Computed values

Formula & System & Functional & Remark & Result \\
\hline
gaseous bis(1-dimethylamino-2-methyl-2-propoxo)nickel (Ni(dmamp)2) & N atom (bonded to 3 C and Ni; one of 2 alike), isolated molecule & PBEsol ΔSCF on r²SCAN+rVV10 geometries & its lab check passed, but lacked some of these elements & E$_B$(N 1s) (E$_{vac}$ = 0, calibrated to one experimental line) 405.59 eV; XPS chemical shift of N 1s vs. N bonded to 3 H in NH$_3$(g) 0.07 eV \\
gaseous (tert-butylimido)tris(diethylamido)niobium (Nb(NtBu)(NEt2)3) & N atom (bonded to C and Nb), free gas-phase molecule & RPBE ΔSCF on r²SCAN+rVV10 geometries & its lab check passed, but lacked some of these elements & E$_B$(N 1s) (E$_{vac}$ = 0, calibrated to one experimental line) 401.54 eV; XPS chemical shift of N 1s vs. N bonded to 3 H in NH$_3$(g) -3.98 eV \\
monoclinic HfO2(010) between TiN(001) electrodes with 3.7 more O per nm² & N atom (bonded to 1 N at 1.32 Å and 3 Ti at 1.93 to 2.00 Å; 2.5 Å from the defect's centre; 0.3 Å into the electrode from the electrode's outer plane) at interstitial O (2.3 Å into the electrode from the electrode's outer plane) in a stack & LAK ΔSCF on r²SCAN geometries & atoms' shifts narrowly missed their lab check; one small model of the interface; includes a wider rearrangement of the stack; atoms move off their sites & binding energy of the nitrogen 1s core level from the Fermi energy, calibrated using one experimental line 397.57 eV; N 1s CLS vs. the average BE in the defect-free electrode interior 0.48 eV \\
pristine MgO (100) facet & N atom (bonded to 2 C and Ti) of intact adsorbed Ti(NMe2)4, adsorbed at an areal density of 0.71/nm² & r²SCAN ΔSCF on r²SCAN+rVV10 geometries & its lab check passed, but had no case like this & N 1s XPS peak position on a binding-energy scale zeroed at the adsorbate-free surface's vacuum level and calibrated with one measured line 402.08 eV \\
a-Si$_3$N$_4$ with 4.3 NH$_2$/nm² and 4.3 NH/nm² & N atom (in C6H18HfN3; bonded to 2 C and Hf; N-C 1.45 Å, N-Hf 2.02 Å) of the adsorbed product of the step N-H* + Hf(NMe2)4 → N-Hf(NMe2)3* + HNMe2, adsorbed at an areal density of 0.86/nm² & HSE06 ΔSCF on r²SCAN+rVV10 geometries & its lab check passed, but had no case like this; one small patch, and a learned potential made the glass; the surface is metastable, as it has a lower form; the product may have lower forms & N 1s XPS peak position on a binding-energy scale zeroed at the adsorbate-free surface's vacuum level and calibrated with one measured line 402.24 eV; ΔE$_B$(N 1s) relative to the substrate line 1.17 eV \\
O/TiN(111) (1 ML in bulk-continuation N sites, 1/3 of the O present as OH) & N atom (in C6H20N3Sn, which has no bond to the surface; bonded to 2 C and Sn) of reacted Sn(NMe2)4 (split into C6H20N3Sn (with H2 from the slab, with no bond to the surface) and C2H7N (with H from the slab, with no bond to the surface)), adsorbed at an areal density of 1.08/nm² & r²SCAN ΔSCF on r²SCAN+rVV10 geometries & its lab check passed, but had no case like this; an idealized termination; other products may be lower; the hole is probably overscreened in this small cell; a charge-transfer final state, so the main line may lie higher & binding energy E$_b$ of the nitrogen 1s level with respect to the Fermi energy after calibration to one experimental line 398.74 eV; ΔE$_B$(N 1s) relative to the substrate line 1.52 eV; final-state term of ΔE$_B$(N 1s) relative to the substrate peak 2.42 eV \\
α-cristobalite SiO$_2$(101) surface with 4.9 single silanol groups per nm² & N atom (in C9H23HfN3; bonded to 2 C and Hf; accepting an H bond from O; one of 2 alike) of the adsorbed product of the step O-Hf(NEtMe)3* + H → O-Hf(NEtMe)2(NMeCHMe)* + H2 (earlier: Hf(NEtMe)4 binds at O-H and loses NEtMe as HNEtMe), adsorbed at an areal density of 0.61/nm² & HSE06 ΔSCF on r²SCAN+rVV10 geometries & its lab check passed, but had no case like this; the product may have lower forms & N 1s XPS peak position on a binding-energy scale zeroed at the adsorbate-free surface's vacuum level and calibrated with one measured line 403.14 eV \\
pristine GaN (10-10) facet & surface N atom (bonded to H and 3 Ga; level with the adsorbate-free surface's top heavy atom) beside reacted HF (split into F (on Ga) and H (on N)), adsorbed at an areal density of 1.01/nm² & HSE06 ΔSCF on r²SCAN+rVV10 geometries & its lab check passed, but had no case like this; other products may be lower & N 1s XPS peak position on a binding-energy scale zeroed at the adsorbate-free surface's vacuum level and calibrated with one measured line 402.71 eV; ΔE$_B$(N 1s) relative to the substrate line 0.92 eV \\
bare cubic TaN(100), distorted & N atom (in C2H6N; bonded to 2 C, and to Ta of the surface) of reacted SiMe3(NMe2) (split into C3H9Si (on N) and C2H6N (on Ta)), coverage 0.65 per nm² & PBEsol ΔSCF on r²SCAN+rVV10 geometries & its lab check passed, but had no case like this; the thin slab distorts; the surface is metastable, as it has a lower form; the slab is probably too thin, so it may be 0.4 eV off; other products may be lower & binding energy E$_b$ of the nitrogen 1s level with respect to the Fermi energy after calibration to one experimental line 398.21 eV; ΔE$_B$(N 1s) relative to the substrate line -0.43 eV \\
bare Ir(111) surface & N atom (bonded to N, and to Ir of the surface) of intact adsorbed N2O, adsorbed at an areal density of 0.98/nm² & r²SCAN ΔSCF on r²SCAN+rVV10 geometries & at best metastable, as a reacted form is lower & binding energy E$_b$ of the nitrogen 1s level with respect to the Fermi energy after calibration to one experimental line 397.38 eV \\
amorphous HfO2 and amorphous SiO2 between TiN(001) electrodes with 1.7 more O per nm² & N atom (bonded to 1 Al at 2.02 Å, 4 Ti at 2.14 to 2.23 Å and 1 Hf at 2.33 Å; bonded to the added Al; in the electrode's outer plane against the amorphous HfO2) at Al on Ti's site (in the electrode's outer plane against the amorphous HfO2) in a stack & LAK ΔSCF on r²SCAN geometries & atoms' shifts narrowly missed their lab check; one small model of the interface & binding energy of the nitrogen 1s core level from the Fermi energy, calibrated using one experimental line 396.87 eV; N 1s CLS vs. the average BE in the defect-free electrode interior -0.25 eV \\
bare Ru(0001) surface & N atom (bonded to N, and to 3 Ru of the surface) of intact adsorbed N2O, adsorbed at an areal density of 0.99/nm² & r²SCAN ΔSCF on r²SCAN+rVV10 geometries & at best metastable, as a reacted form is lower & binding energy E$_b$ of the nitrogen 1s level with respect to the Fermi energy after calibration to one experimental line 398.14 eV \\
pristine α-Al$_2$O$_3$(0001) & N atom (bonded to 2 H and N) of intact adsorbed N2H4, adsorbed at an areal density of 0.73/nm² & PBEsol ΔSCF on r²SCAN+rVV10 geometries & - & N 1s XPS peak position on a binding-energy scale zeroed at the adsorbate-free surface's vacuum level and calibrated with one measured line 405.81 eV \\
bare Mo(110) surface & N atom (in C6H18N3Ti; bonded to 2 C and Ti, and to Mo of the surface; one of 2 alike) of the adsorbed product of the step Ti(NMe2)4 → Ti(NMe2)3* + NMe2*, adsorbed at an areal density of 0.89/nm² & r²SCAN ΔSCF on r²SCAN+rVV10 geometries & its lab check passed, but had no case like this; the product may have lower forms & binding energy E$_b$ of the nitrogen 1s level with respect to the Fermi energy after calibration to one experimental line 398.55 eV \\
bare C54-TiSi2(001) & N atom (bonded to C and N, and to Ti of the surface) of intact adsorbed benzotriazole, coverage 0.64 per nm² & RPBE ΔSCF on r²SCAN+rVV10 geometries & its lab check passed, but had no case like this; the thin slab distorts; the surface is metastable, as it has a lower form & binding energy E$_b$ of the nitrogen 1s level with respect to the Fermi energy after calibration to one experimental line 399.02 eV \\
gaseous tetrakis(dimethylamido)hafnium (Hf(NMe2)4) & N atom (bonded to 2 C and Hf; one of 4 alike), isolated molecule & r²SCAN ΔSCF on r²SCAN+rVV10 geometries & its lab check passed, but lacked some of these elements & E$_B$(N 1s) (E$_{vac}$ = 0, calibrated to one experimental line) 402.96 eV; XPS chemical shift of N 1s vs. N bonded to 3 H in NH$_3$(g) -2.56 eV; initial-state contribution to the N 1s core-level shift relative to N bonded to 3 H in gas-phase NH$_3$ -0.37 eV; final-state term of ΔBE(N 1s) vs. gas-phase NH$_3$ (reference N bonded to 3 H) -2.19 eV \\
amorphous HfO$_2$ with a surface OH density of 6.7 nm⁻² & N atom (bonded to N, and to Hf of the surface) of intact adsorbed N2O, adsorbed at an areal density of 0.84/nm² & PBEsol ΔSCF on r²SCAN+rVV10 geometries & its lab check passed, but had no case like this; one small patch, and a learned potential made the glass; less sure, as electrons probably drifted into a level that the hole pulls down & N 1s XPS peak position on a binding-energy scale zeroed at the adsorbate-free surface's vacuum level and calibrated with one measured line 406.52 eV \\
bare RuAl(110) & N atom (in N2; bonded to N) of reacted N2O (split into N2 (on Ru) and O (on Al and Ru)), coverage 1.00 per nm² & RPBE ΔSCF on r²SCAN+rVV10 geometries & its lab check passed, but had no case like this; other products may be lower & binding energy E$_b$ of the nitrogen 1s level with respect to the Fermi energy after calibration to one experimental line 398.48 eV \\
clean Si(100)-p(2×2) with buckled dimers & N atom (in C6H18N3Sn; bonded to 2 C and Sn) of reacted Sn(NMe2)4 (split into C6H18N3Sn (on Si) and C2H6N (on Si)), adsorbed at an areal density of 0.85/nm² & r²SCAN ΔSCF on r²SCAN+rVV10 geometries & its lab check passed, but had no case like this; other products may be lower & N 1s XPS peak position on a binding-energy scale zeroed at the adsorbate-free surface's vacuum level and calibrated with one measured line 403.13 eV \\
gaseous tris(dimethylamido)bismuth (Bi(NMe2)3) & N atom (bonded to 2 C and Bi; one of 3 alike), free gas-phase molecule & r²SCAN ΔSCF on r²SCAN+rVV10 geometries & its lab check passed, but lacked some of these elements & E$_B$(N 1s) (E$_{vac}$ = 0, calibrated to one experimental line) 403.01 eV; XPS chemical shift of N 1s vs. N bonded to 3 H in NH$_3$(g) -2.51 eV; initial-state contribution to the N 1s core-level shift relative to N bonded to 3 H in gas-phase NH$_3$ -0.03 eV; final-state term of ΔBE(N 1s) vs. gas-phase NH$_3$ (reference N bonded to 3 H) -2.48 eV \\
surface-hydroxylated bixbyite-structured In$_2$O$_3$(111) bearing 3.4 bridge-bonded OH per nm² & N atom (in C9H24HfN3; bonded to 2 C and Hf, and to In of the surface) of the adsorbed product of the step O-H* + Hf(NEtMe)4 → O-Hf(NEtMe)3* + HNEtMe, adsorbed at an areal density of 0.56/nm² & r²SCAN ΔSCF on r²SCAN+rVV10 geometries & its lab check passed, but had no case like this; the product may have lower forms & N 1s XPS peak position on a binding-energy scale zeroed at the adsorbate-free surface's vacuum level and calibrated with one measured line 401.95 eV \\
amorphous InGaZnO4 with 6.9 OH per nm² & N atom (bonded to 3 H, and to Ga of the surface; donating an H bond to O) of intact adsorbed NH3, coverage 0.86 per nm² & r²SCAN ΔSCF on r²SCAN+rVV10 geometries & its lab check passed, but had no case like this; one small patch, and a learned potential made the glass; the surface is metastable, as it has a lower form & N 1s XPS peak position on a binding-energy scale zeroed at the adsorbate-free surface's vacuum level and calibrated with one measured line 405.36 eV \\
bare Rh(111) surface & N atom (bonded to N) of intact adsorbed N2, adsorbed at an areal density of 1.01/nm² & PBEsol ΔSCF on r²SCAN+rVV10 geometries & - & binding energy E$_b$ of the nitrogen 1s level with respect to the Fermi energy after calibration to one experimental line 398.91 eV \\
bare W(110) surface & N atom (bonded to H and 2 C, and to W of the surface) of intact adsorbed imidazole, adsorbed at an areal density of 0.88/nm² & PBEsol ΔSCF on r²SCAN+rVV10 geometries & its lab check passed, but had no case like this & binding energy E$_b$ of the nitrogen 1s level with respect to the Fermi energy after calibration to one experimental line 399.96 eV \\
pristine NiSi(010) in the Pnma setting with b as the smallest lattice parameter & N atom (in N2; bonded to N) of reacted N2O (split into N2 (on Ni) and O (on Si)), adsorbed at an areal density of 0.89/nm² & r²SCAN ΔSCF on r²SCAN+rVV10 geometries & its lab check passed, but had no case like this; the thin slab distorts; the surface is metastable, as it has a lower form; other products may be lower & binding energy E$_b$ of the nitrogen 1s level with respect to the Fermi energy after calibration to one experimental line 399.29 eV \\
AlN(0001), with NH2 on three in four of the top Al atoms and NH3 on the rest & surface N atom (bonded to 4 Al; 2.5 Å below the surface's top heavy atom; one of 12 alike) & HSE06 ΔSCF on r²SCAN+rVV10 geometries & its lab check passed, but had no case like this; the slab has an unscreened polarization field & E$_B$(N 1s) (E$_{vac}$ = 0, calibrated to one experimental line) 400.55 eV \\
bare Co(0001) & N atom (in C6H18N3Si; bonded to 2 C and Si, and to Co of the surface; one of 2 alike) of reacted SiH(NMe2)3 (split into C6H18N3Si (on Co) and H (on Co)), coverage 1.19 per nm² & r²SCAN ΔSCF on r²SCAN+rVV10 geometries & its lab check passed, but had no case like this; other products may be lower & binding energy E$_b$ of the nitrogen 1s level with respect to the Fermi energy after calibration to one experimental line 398.73 eV \\